Computed values

compound; space group; system; functional; calculated E_LUMO − E_HOMO [eV]
As1 Ga1 In2 Sb2; P3m1; point defect Pb(In) (next to 4 Sb), with 8.33% lead; PBEsol; 0.000